{"formula": "Nb6InSn", "sg": "Pm-3", "case": "+1% uniaxial strain along [001]", "xc": "OFR2", "DOS within ~0.2 eV of EF [states/eV per atom]": 1.491}
{"formula": "SnPtS2Te2", "sg": "P2/m", "case": "-2.4% uniaxial strain along [100]", "xc": "optB88-vdW", "DOS within ~0.2 eV of EF [states/eV per atom]": 0.185}
{"formula": "tetragonal Ag₂AuAsSe₄", "sg": "I4̄", "xc": "PBEsol", "DOS within ~0.2 eV of EF [states/eV per atom]": 0.259}
{"formula": "infinite-layer SrCuO₂", "sg": "P4/mmm", "case": "(001) biaxial strain, ε = +1.6%", "xc": "LAK", "DOS within ~0.2 eV of EF [states/eV per atom]": 0.183, "mean magnitude of the group velocity on the Fermi surface [10⁵ m/s]": 6.667}
{"formula": "NbFe4Au", "sg": "F-43m", "xc": "r²SCAN+rVV10", "DOS within ~0.2 eV of EF [states/eV per atom]": 0.841, "DOS spin polarization near EF [%]": -47.88, "largest on-site spin moment [μB]": 2.591}
{"formula": "ZrNi2Cu", "sg": "P4/mmm", "xc": "LDA", "DOS within ~0.2 eV of EF [states/eV per atom]": 0.359, "mean magnitude of the group velocity on the Fermi surface [10⁵ m/s]": 4.596}
{"formula": "monoclinic Ru₂Co₂Ni", "sg": "P2/m", "case": "(001) biaxial strain, ε = -3%", "xc": "LDA", "DOS within ~0.2 eV of EF [states/eV per atom]": 1.284, "DOS spin polarization near EF [%]": -24.49, "largest on-site spin moment [μB]": 1.660}
{"formula": "orthorhombic NbGa", "sg": "Cmcm", "xc": "BEEF-vdW", "DOS within ~0.2 eV of EF [states/eV per atom]": 0.278, "mean magnitude of the group velocity on the Fermi surface [10⁵ m/s]": 4.289}